Computed values

Crystal; Space group; Case; Functional; Remark; Result
oxidation of the Si–Ge bond in the SiGe cluster model SiH₂(OH)-GeH₃ by HO₂⁻ in water; -; 1 M etchant, +3 explicit H2O, multi-step oxidation; ωB97M-V/SMD//B3LYP-D4; this method missed its lab check; "Gibbs free energy of the reactant complex relative to the separated reactants at 25 °C -12.5 kJ mol⁻¹; first transition-state free energy referenced to the reactants at infinite separation (silicon–oxygen bond formation, 25 °C) 20.8 kJ mol⁻¹; G_rel of the intermediate (adduct, 25 °C, separated reactants as reference) -6.7 kJ mol⁻¹; G(TS2) − G(separated reactants) at 25 °C (TS2: Ge–O formation, Si–Ge and O–O cleavage, H transfer) 15.7 kJ mol⁻¹; Gibbs free energy change from the separated reactants to the product complex at 25 °C -458.2 kJ mol⁻¹"
α-cristobalite SiO2(101) with 4.9 single silanols per nm²; -; "C atom (in C4H12N2Sn; bonded to 3 H and N; C-N 1.46 Å; one of 3 alike) of the adsorbed product of the step O-Sn(NMe2)3* + H → O-Sn(NMe2)2* + HNMe2 (earlier: Sn(NMe2)4 binds at O-H and loses NMe2 as HNMe2), coverage 0.61 per nm²"; r2SCAN ΔSCF on r2SCAN+rVV10 geometries; "not checked against measurements; the product may have lower forms"; "ΔE_B(C 1s) vs. gas-phase Sn[N(CH3)2]4 (C bonded to 3 H and N) 0.40 eV; initial-state contribution to the C 1s core-level shift relative to C bonded to 3 H and N in gas-phase Sn(NMe2)4 1.00 eV; final-state (screening) part of the C 1s shift (relative to C bonded to 3 H and N in gaseous Sn(NMe2)4) -0.60 eV"
monoclinic HfO₂ (P21/c) alloyed with Y and Ta at 6.25% and 6.25% of the metal sites, respectively; -; unstressed, disorder represented by a single Hf₂₈Y₂Ta₂O₆₄ quasirandom cell; DFT-r2SCAN; -; "⟨ε^S⟩, static relative permittivity 18.3; smallest principal value of ε_r^S (static) 14.9; second-largest principal static permittivity at constant strain 19.1; maximum principal value of the clamped static dielectric tensor (constant strain) 20.8"
pristine Ru(0001); -; "reaction Hf(NEtMe)4 → C12H31HfN4* + H* (by C-H scission; Hf(NEtMe)4 = tetrakis(ethylmethylamido)hafnium) at a full inhibitor layer of (dimethylamino)trimethylsilane (bound by SiMe3(NMe2) → SiC5H14N* + ½ H2; 1.9 per nm²), 1.57 nm² slab cell, gas phase at 10 Pa"; transition-state theory on rev-vdW-DF2//r2SCAN+rVV10; "not checked against measurements; an unconfirmed saddle; the inhibitors move aside, over an unknown barrier; with estimated vibrations"; "Arrhenius E_a of the reaction from the adsorbed state at 250 °C 0.64 eV; log10[k(250 °C)/s⁻¹] for the adsorbed precursor state reacting 3.6; log10 of the back-reaction rate constant in s⁻¹ at 250 °C 5.5; log10 of the reaction probability per impingement at T = 250 °C -12.1"
Be-doped rock-salt MgO (4 Be replacing Mg in 16 formula units); -; single SQS, zero stress, space group P1, pseudocubic axes with a ≤ b ≤ c; DFT-PBEsol; not checked against measurements; "unit cell parameter a 4.163 Å; b 4.168 Å; c-axis length 4.197 Å; formula unit volume V_fu 18.19 Å3; max(abs(α − 90°), abs(β − 90°), abs(γ − 90°)) 1.4 degrees"
bare Si(001)-2×1; -; gain peak (mostly the antisymmetric C-H stretch of CH3 bonded to Si) in the infrared difference spectrum (after less before, reacting groups only, field normal to the surface, 20 cm-1 line width) of the step SiH3CH3(g) → SiH2CH3* + H* (at the two atoms of one dimer (bare Si and bare Si)), 2.4 nm² supercell; r2SCAN+rVV10; the product may have lower forms; harmonic vibrational frequency 3103 cm^-1
AlN; P63mc; ordered alloy with Ga on 1 of 6 Al sites, wurtzite structure, neutral Al5GaN6 cell of symmetry P31m, in tension along [0001], other stresses relaxed; DFT-r2SCAN; -; "transverse strain along [2-1-10] at 15% tensile strain -1.3 %; transverse strain along [2-1-10] at 16.2% tensile strain -1.2 %; transverse strain along [2-1-10] at 17.5% tensile strain -0.9 %"
monoclinic hafnium dioxide; P2₁/c; Zr_Hf-C_O associate, -2 charge state, on the oxygen site with 4 hafnium neighbors between 2.14 and 2.25 Å; DFT-r2SCAN; such values missed their lab check; "O 1s BE(defective) − BE(pristine), initial state only, single atom, higher-valued of 2 kinds of site at 3.2 Å from the defect centre -0.48 eV; defect-induced change in the 1s binding energy of one oxygen atom 3.4 Å from the center of the defect (initial-state model, relative to the perfect crystal) -0.49 eV; defect-induced change in the 1s binding energy of one oxygen atom 3.5 Å from the center of the defect (initial-state model, relative to the perfect crystal) -0.43 eV; defect-induced change in the 1s binding energy of one oxygen atom 3.9 Å from the center of the defect (initial-state model, relative to the perfect crystal) -0.38 eV; defect-induced change in the 1s binding energy of one oxygen atom 4.6 Å from the center of the defect (initial-state model, relative to the perfect crystal) -0.60 eV"
gas-phase ion-pair formation e⁻ + Fe(CO)3(NMe3) → Fe(CO)2(NMe3)⁻ + CO⁺ + e⁻; -; -; PBE0-D3(BJ)//ωB97X-D3(BJ); "not checked against measurements; a ground state's spin is unsure"; thermochemical threshold at 0 K 15.37 eV
amorphous In-Ga-Zn-O (In:Ga:Zn = 2:1:1); -; "H atom (neighbours Zn at 1.73 Å (which has 4 O); nearest O at 2.36 and 2.38 Å) with the most spin in its sphere at interstitial H (charge 0; as H on metal; nearest metals Zn at 1.7 Å, In at 2.5 Å, Ga at 2.6 Å, In at 2.7 Å and In at 2.7 Å)"; LAK on r2SCAN geometries; "a learned potential made the glass; this form is never the stable one in HSE06"; N_s↑ − N_s↓ in the atom's PAW sphere 0.211 electrons
the gas-phase reaction Zr(SiH3)(OMe)3 → Zr(OMe)3 + SiH3; -; -; ωB97M-V//PBE0-D3(BJ); not checked against measurements; "bond strength as the dissociation enthalpy at T = 298 K 260.6 kJ mol⁻¹; Gibbs free energy change of the reaction at 298 K and 1 bar 213 kJ mol⁻¹; Gibbs free energy change of the reaction at 500 K and 1 bar 178 kJ mol⁻¹; Gibbs free energy change of the reaction at 700 K and 1 bar 144 kJ mol⁻¹"
interstitial H in amorphous In-Ga oxide (In:Ga = 1:5); -; mean over samples; DD-PBE0 + transition-state theory with r2SCAN prefactors; "a learned potential made the glass; the activation energy is too high, to judge by measurements"; "common logarithm of the defect's effective diffusion coefficient in cm² s⁻¹, 100 °C, E_F = E_C, trapping at charge -1 included -24.3; common logarithm of the defect's effective diffusion coefficient in cm² s⁻¹, 200 °C, E_F = E_C, trapping at charge -1 included -19.4; common logarithm of the defect's effective diffusion coefficient in cm² s⁻¹, 300 °C, E_F = E_C, trapping at charge -1 included -16.2; common logarithm of the defect's effective diffusion coefficient in cm² s⁻¹, 400 °C, E_F = E_C, trapping at charge -1 included -13.9"
gas-phase reaction BH2(SiH3) → BH(SiH3) + H; -; -; PBE0-D3(BJ); -; "R(B-H_LG) in the reactant, LG = leaving group 1.195 Å; total WMBO to the leaving ligand 0.99; relaxed bond stiffness (inverse compliance) of the bond being cleaved 373 N/m; atoms-in-molecules (AIM) charge on the leaving ligand in the reactant -0.62 e; electronic bond dissociation energy without fragment relaxation 436 kJ mol⁻¹"
H at an interstitial site in low-density amorphous InGaZnO₄, ρ = 4.75 g cm⁻³; -; mean over 3 sites with 1 In + 1 Ga + 1 Zn around the hydroxyl's O; DFT-HSE06; "a learned potential made the glass; not checked against measurements"; minimum single-hop proton migration barrier to another O, q = +1 0.73 eV
amorphous In-Ga-Zn-O (In:Ga:Zn = 1:1:2); -; "O atom (bonded to 1 In and 2 Zn; 3.98 Å from the defect) at interstitial H (charge -1; as a hydroxyl; nearest metals Ga at 2.5 Å, In at 2.7 Å, Ga at 2.8 Å, In at 3.0 Å and Zn at 3.1 Å)"; LAK on r2SCAN geometries; "such values missed their lab check; a learned potential made the glass; the structure isn't a minimum in HSE06; metals trap two of the electrons, and in HSE06 such forms are almost never as stable as charge +1; includes a lasting rearrangement of the glass; the sign means little, as η is near 1"; C_Q(¹⁷O) 4.72 MHz
boron nitride (BN); F-43m; Hᵢ, RTA solution at 300 K, charge-neutral centers with 1 unpaired electron, N_def = 1×10^20 cm^-3; r2SCAN + T-matrix and Boltzmann transport; "this method missed its lab check; leaves out scattering by the defect's spin or reorientation"; "upper cutoff frequency for 50% of the cumulative phonon thermal conductivity 8.2 THz; MFP below which phonons contribute 50% of the lattice thermal conductivity 380 nm"
aqueous cleavage of the Si-N bond of SiF2-NH in the ring SiF2NH(SiH2NH)2 (a cluster model of silicon nitride) by water; -; pure water, 3 explicit water molecules added, via the associative pathway; r2SCAN-D4/SMD//B3LYP-D4; this method missed its lab check; "Gibbs free energy of the reactant complex relative to the separated reactants at 25 °C 22.2 kJ mol⁻¹; first transition-state free energy referenced to the reactants at infinite separation (silicon–oxygen bond formation, 25 °C) 52.5 kJ mol⁻¹; free energy of intermediate 1 (adduct) at 25 °C with respect to the separated reactants 42.4 kJ mol⁻¹; G(TS2) − G(separated reactants) for H transfer at 25 °C 44.4 kJ mol⁻¹; free energy of intermediate 2 (an adduct) with respect to the isolated reactants at 25 °C 24.7 kJ mol⁻¹; ΔG‡ of TS3 (step with 2 H transfers) with respect to the separated reactants at 25 °C 37.5 kJ mol⁻¹"
rock-salt phase of Al₀.₆₇Sc₀.₃₃N containing 12.5 at.% Ca (cation basis) with a compensating N-site vacancy fraction of 4.17%; -; unstressed, disorder represented by a single Al₂₆Sc₁₆Ca₆N₄₆ quasirandom cell; HSE06 on r2SCAN+rVV10 geometries; this method missed its lab check; computed energy gap (counting any defect levels) 2.19 eV
amorphous ternary oxide containing indium and zinc in a mole ratio of 1 to 2; -; "Zn atom (bonded to 4 O; 3.50 Å from the defect) at an O vacancy holding one H (charge +1; as H on metal; the missing O was bonded to 4 In; nearest metals In at 1.9 Å, In at 2.2 Å, In at 2.5 Å, Zn at 2.9 Å and In at 2.9 Å)"; LAK on r2SCAN geometries; "such values missed their lab check; a learned potential made the glass"; ⁶⁷Zn NQCC (C_Q) -15.2 MHz
β-phase Si₃N₄(0001) covered by 6.0 OH and 6.0 NH per nm²; -; reaction O-H* + Hf(NEtMe)4 → O-Hf(NEtMe)3* + HNEtMe (Hf(NEtMe)4 = tetrakis(ethylmethylamido)hafnium), 1.50 nm² slab cell, gas phase at 10 Pa; transition-state theory on r2SCAN+rVV10; "this method missed its lab check on sticking probabilities; an upper limit; no saddle was found; the slab has a lower form"; "log10(r_net / s⁻¹) per site at 150 °C, competing reactions neglected 4.1; log10(r_net / s⁻¹) per site at 250 °C, competing reactions neglected 4.1; log10(r_net / s⁻¹) per site at 350 °C, competing reactions neglected 4.0; log10(r_net / s⁻¹) per site at 450 °C, competing reactions neglected 4.0"
gaseous NEt2; -; name: diethylaminyl radical; ωB97M-V//ωB97X-D3(BJ); -; "N 2p weight in the hole orbital created by vertical ionization 73 %; H 1s weight in the hole orbital created by vertical ionization 22 %; C 2p weight in the hole orbital created by vertical ionization 4 %; rms radius of the hole orbital for vertical ionization 1.4 Å"
the reaction BHBr* → BH* + Br* on Mo(321); -; -; rev-vdW-DF2; not checked against measurements; reaction energy with each species adsorbed separately -1.68 eV
pristine W(110); -; "HfCl4 adsorbed on a full inhibitor layer of 1-hexyne (bound by BuCCH → C6H9* + ½ H2; 5.4 per nm²), less one molecule per cell,, 1.48 nm² surface unit cell"; r2SCAN+rVV10; not checked against measurements; molecular E_ads, negative for exothermic adsorption -0.40 eV
cubic indium(III) phosphide; F-43m; Zn_In, best-case growth conditions for incorporation, μ_Zn = -0.17 eV and μ_In = -0.33 eV with the elemental standard states as zero; r2SCAN+rVV10 with HSE06 band edges; not checked against measurements; "E_f(q = -1, E_F = E_VBM) 1.01 eV; formation energy with the Fermi level at midgap 0.30 eV"
O/ML-MoS₂ at 2.9 O per nm²; -; surface unit cell of 1.40 nm²; HSE06//r2SCAN+rVV10; this coverage is unstable against its neighbours, or a lower structure was missed; vacuum level shift relative to the unmodified surface, referenced to the electrostatic potential deep in the slab 1.13 eV
CH₂* + O* → CH* + OH* on Ir(211); -; -; RPBE//rev-vdW-DF2; -; energy barrier measured from the isolated adsorbed reactants 1.91 eV
clean TiN(100) slab; -; "C atom (bonded to 3 H and C; one of 2 alike) of intact adsorbed acetylacetone (enol), adsorption density 0.86 nm⁻²"; RPBE ΔSCF on r2SCAN+rVV10 geometries; "not checked against measurements; the hole is probably overscreened in this small cell"; core-level C 1s binding-energy shift (relative to C bonded to 3 H and C in gaseous Hacac, 1.49 Å from its heavy neighbour, after adding the adsorbate-free surface's work function) -3.20 eV
Cu; Fm-3m; in biaxial tension in (110), equal strains in the plane, free along its normal; DFT-r2SCAN; past the first instability in r2SCAN; "frequency of the softest non-translational phonon mode in a small supercell under 8% biaxial strain (negative values denote imaginary modes) 2.04 THz; frequency of the softest non-translational phonon mode in a small supercell under 10% biaxial strain (negative values denote imaginary modes) 1.50 THz; frequency of the softest non-translational phonon mode in a small supercell under 16% biaxial strain (negative values denote imaginary modes) -1.83 THz"
amorphous ternary oxide containing indium and zinc in a mole ratio of 1 to 1; -; O atom (neighbours In at 2.08 Å (which has 5 O), In at 2.10 Å (5 O), In at 2.21 Å (6 O), In at 2.29 Å (5 O)), quenched, defect-free, sample ID 3, 1 eV broadening applied, energy calibrant: measured ZnO peak; LAK with a full core hole on r2SCAN geometries; "such values missed their lab check; a learned potential made the glass"; "O K-edge onset energy (σ = 0.25 Mb) 531.45 eV; normalized first moment of the O K-edge XAS spectrum over 528–548 eV 538.68 eV; X-ray absorption peak energy E_p (O K edge, 1st of 3 peaks) 532.9 eV; O K-edge XAS peak position (peak 2 of 3) 537.2 eV; photon energy at the 3rd of 3 O K-edge absorption maxima 542.5 eV"
reaction HI* → H* + I* on Si-terminated TiSi(210) (axes b < c < a); -; -; r2SCAN+rVV10//rev-vdW-DF2; not checked against measurements; reaction energy with each species adsorbed separately -1.19 eV
gaseous IrFCl2; -; name: dichlorofluoroiridium; ωB97M-V//ωB97X-D3(BJ); -; "Ir 5d weight in the hole orbital created by vertical ionization 66 %; Cl 3p weight in the hole orbital created by vertical ionization 32 %; rms radius of the hole orbital for vertical ionization 1.5 Å"
gas-phase reaction SnH3(NEt2) → SnH3(NHEt) + C2H4; -; -; CCSD(T)//PBE0-D3(BJ); not checked against measurements; heat of reaction at 298 K (ΔH, negative if exothermic) 71.6 kJ mol⁻¹